First-principles data

We ran DFT-PBEsol on a (001)-oriented orthorhombic SrAgBi surface (No. 62) (12.7 Å film) and found that its mean nearest-neighbor separation is 3.010 Å, its slab thickness between the outermost nuclei is 11.51 Å and its shortest interatomic distance is 2.842 Å.

We ran DFT-r2SCAN on a (010)-oriented monoclinic MoSi$_{3}$C$_{4}$ surface (No. 8) (7.7 Å film) and found that its mean nearest-neighbor separation is 1.861 Å, its slab thickness between the outermost nuclei is 6.206 Å and its shortest interatomic distance is 1.783 Å.

When the (100) surface of La3Si2C2 (I4/mmm) (9.5 Å film) is calculated with DFT-r2SCAN, the mean nearest-neighbor separation is 2.205 Å, the slab thickness between the outermost nuclei is 7.667 Å and the shortest interatomic distance is 1.730 Å.

We ran DFT-r2SCAN on the (10-10) surface of Y2ZrN3 (P-3m1) (8.7 Å film) and found that its mean nearest-neighbor separation is 2.227 Å, its slab thickness between the outermost nuclei is 7.564 Å and its shortest interatomic distance is 2.041 Å.

When a (110)-oriented cubic YbIr surface (No. 221) (6.9 Å film) is calculated with DFT-r2SCAN, the mean nearest-neighbor separation is 2.840 Å, the slab thickness between the outermost nuclei is 4.933 Å and the shortest interatomic distance is 2.767 Å.

When a (110)-oriented tetragonal ordered Hf$_{0.2}$Ti$_{0.8}$N surface (No. 139) (4.3 Å film) is calculated with DFT-r2SCAN, the mean nearest-neighbor separation is 2.069 Å, the slab thickness between the outermost nuclei is 2.256 Å and the shortest interatomic distance is 2.051 Å.

When an ultrathin sheet of monoclinic ordered PtSe$_{1.5}$Te$_{0.5}$ (No. 6) (2 layers) is calculated with r2SCAN+D3(BJ), the mean nearest-neighbor separation is 2.536 Å, the thickness between the outermost atoms is 8.419 Å and the average spacing between adjacent layers is 5.483 Å.

We ran DFT-r2SCAN on a (11-20)-oriented rhombohedral MgNi$_{4}$P$_{2}$ surface (No. 166) (7.5 Å film) and found that its mean nearest-neighbor separation is 2.260 Å, its slab thickness between the outermost nuclei is 5.856 Å and its shortest interatomic distance is 2.169 Å.

When a film with its surfaces parallel to the (110) planes of CaYS$_{2}$ (about 11 Å thick ({100} on the underlying cubic axes), with Cd for the outermost Ca) is calculated with DFT-PBEsol, the mean nearest-neighbor separation is 2.722 Å, the thickness between the outermost atoms is 8.564 Å and the distance from a substituent to the closest unsubstituted atom of the slab is 2.763 Å.

We ran DFT-r2SCAN on a (100)-oriented tetragonal BaPd$_{2}$GeAs surface (No. 139) (8.8 Å film) and found that its mean nearest-neighbor separation is 2.695 Å, its slab thickness between the outermost nuclei is 6.796 Å and its shortest interatomic distance is 2.483 Å.

When a (10-10)-oriented trigonal BaLa$_{2}$Co surface (No. 164) (10.5 Å film) is calculated with DFT-r2SCAN, the mean nearest-neighbor separation is 2.832 Å, the slab thickness between the outermost nuclei is 9.786 Å and the shortest interatomic distance is 2.532 Å.

When a (11-20)-oriented rhombohedral NaTbSe$_{2}$ surface (No. 166) (8.2 Å film) is calculated with DFT-PBEsol, the mean nearest-neighbor separation is 2.779 Å, the slab thickness between the outermost nuclei is 6.321 Å and the shortest interatomic distance is 2.710 Å.

We ran DFT-r2SCAN on a (101)-oriented tetragonal BaFe$_{2}$Si$_{2}$ surface (No. 139) (11.4 Å film) and found that its mean nearest-neighbor separation is 2.449 Å, its slab thickness between the outermost nuclei is 10.11 Å and its shortest interatomic distance is 2.216 Å.

When a (110)-oriented orthorhombic ScIrGa$_{2}$ surface (No. 63) (3.8 Å film) is calculated with DFT-r2SCAN, the mean nearest-neighbor separation is 2.429 Å, the slab thickness between the outermost nuclei is 2.521 Å and the shortest interatomic distance is 2.342 Å.

We ran DFT-PBEsol on a (001)-oriented monoclinic PdAu$_{3}$Sn$_{6}$ surface (No. 14) (14.4 Å film) and found that its mean nearest-neighbor separation is 2.700 Å, its slab thickness between the outermost nuclei is 13.62 Å and its shortest interatomic distance is 2.649 Å.

When a (110)-oriented B1 PuTe surface (6.5 Å film) is calculated with DFT-PBEsol, the mean nearest-neighbor separation is 3.054 Å, the slab thickness between the outermost nuclei is 4.521 Å and the shortest interatomic distance is 3.019 Å.

When a (001)-oriented tetragonal MnCo$_{8}$ surface (No. 139) (6.9 Å film) is calculated with DFT-r2SCAN, the mean nearest-neighbor separation is 2.428 Å, the slab thickness between the outermost nuclei is 5.604 Å and the shortest interatomic distance is 2.408 Å.

We ran DFT-r2SCAN on a (10-10)-oriented C14 HfFe$_{2}$ surface (No. 194) (12.6 Å film) and found that its mean nearest-neighbor separation is 2.602 Å, its slab thickness between the outermost nuclei is 11.49 Å and its shortest interatomic distance is 2.412 Å.

When a (110)-oriented tetragonal HfWO$_{4}$ surface (No. 109) (9.6 Å film) is calculated with DFT-r2SCAN, the mean nearest-neighbor separation is 1.931 Å, the slab thickness between the outermost nuclei is 9.516 Å and the shortest interatomic distance is 1.816 Å.

We ran DFT-r2SCAN on a (110)-oriented tetragonal ordered Ba$_{0.5}$Sr$_{1.5}$Zn surface (No. 99) (8.3 Å film) and found that its mean nearest-neighbor separation is 3.322 Å, its slab thickness between the outermost nuclei is 5.958 Å and its shortest interatomic distance is 3.194 Å.

When the (001) surface of Ti2V2C3 (C2/m) (4.9 Å film) is calculated with DFT-PBEsol, the mean nearest-neighbor separation is 1.989 Å, the slab thickness between the outermost nuclei is 3.281 Å and the shortest interatomic distance is 1.908 Å.

We ran DFT-HSE06 on a (010)-oriented orthorhombic Hg$_{2}$ZnS$_{3}$ surface (No. 36) (10.5 Å film) and found that its mean nearest-neighbor separation is 2.374 Å, its slab thickness between the outermost nuclei is 8.844 Å and its shortest interatomic distance is 2.235 Å.

We ran DFT-r2SCAN on a (11-20)-oriented rhombohedral Mg$_{2}$InN surface (No. 166) (8.0 Å film) and found that its mean nearest-neighbor separation is 2.305 Å, its slab thickness between the outermost nuclei is 6.257 Å and its shortest interatomic distance is 1.983 Å.

We ran rVV10 on an ultrathin sheet of monoclinic VPtSSe$_{3}$ (No. 8) (1 layer) and found that its mean nearest-neighbor separation is 2.453 Å, its thickness between the outermost atoms is 3.246 Å, its unit-cell parameter a is 3.580 Å and its unit-cell edge length b is 5.964 Å.

When a film with its surfaces parallel to the (110) planes of PbO$_{2}$ (about 9 Å thick, with S for the outermost O) is calculated with DFT-PBEsol, the mean nearest-neighbor separation is 2.142 Å, the thickness between the outermost atoms is 9.774 Å and the distance from a substituent to the closest unsubstituted atom of the slab is 2.446 Å.

When a (010)-oriented monoclinic CeP$_{2}$ surface (No. 14) (6.2 Å film) is calculated with DFT-PBEsol, the mean nearest-neighbor separation is 2.378 Å, the slab thickness between the outermost nuclei is 4.465 Å and the shortest interatomic distance is 2.175 Å.

We ran DFT-r2SCAN on the (100) surface of Sr2FeMoO6 (I4/m) (5.5 Å film) and found that its mean nearest-neighbor separation is 1.945 Å, its slab thickness between the outermost nuclei is 5.161 Å and its shortest interatomic distance is 1.778 Å.

When a (100)-oriented orthorhombic Ru$_{2}$AlP surface (No. 63) (6.1 Å film) is calculated with DFT-r2SCAN, the mean nearest-neighbor separation is 2.326 Å, the slab thickness between the outermost nuclei is 5.049 Å and the shortest interatomic distance is 2.212 Å.

When a (11-20)-oriented rhombohedral Sn$_{2}$Ge$_{3}$SeTe$_{4}$ surface (No. 160) (8.7 Å film) is calculated with DFT-HSE06, the mean nearest-neighbor separation is 2.774 Å, the slab thickness between the outermost nuclei is 6.478 Å and the shortest interatomic distance is 2.685 Å.

We ran HSE06+D3 on an ultrathin sheet of monoclinic Bi$_{4}$Sb$_{2}$Se$_{4}$Te$_{5}$ (No. 8) (2 layers) and found that its mean nearest-neighbor separation is 2.904 Å, its thickness between the outermost atoms is 17.70 Å and its average spacing between adjacent layers is 10.26 Å.

We ran DFT-r2SCAN on a (100)-oriented tetragonal Zr$_{2}$Ni$_{2}$Au surface (No. 127) (10.4 Å film) and found that its mean nearest-neighbor separation is 2.558 Å, its slab thickness between the outermost nuclei is 8.983 Å and its shortest interatomic distance is 2.445 Å.

When a (101)-oriented tetragonal Pt$_{4}$AgCu$_{5}$ surface (No. 123) (10.8 Å film) is calculated with DFT-r2SCAN, the mean nearest-neighbor separation is 2.557 Å, the slab thickness between the outermost nuclei is 10.20 Å and the shortest interatomic distance is 2.477 Å.